DFT results

At the PET-MAD-S 1.6 (machine-learned potential) level, BeHg3S4 in P-43m shows a frequency of the lowest Γ-point optical mode (negative values denote imaginary frequencies) of 27.34 cm^-1.
According to MACE-MPA-0 (machine-learned potential), PtSrTl6 in P4/mmm (remark: doubtful: it relaxed to a cell whose proportions differ from the given one's by over 8%) has a frequency of the lowest Γ-point optical mode (negative values denote imaginary frequencies) of -27.50 cm^-1.
At the SevenNet-0 (machine-learned potential) level, TiTaCr4 in F-43m shows a frequency of the lowest Γ-point optical mode (negative values denote imaginary frequencies) of 121.2 cm^-1.
At the MACE-MPA-0 (machine-learned potential) level, TaHf7N4 in P3m1 shows a frequency of the lowest Γ-point optical mode (negative values denote imaginary frequencies) of 35.16 cm^-1.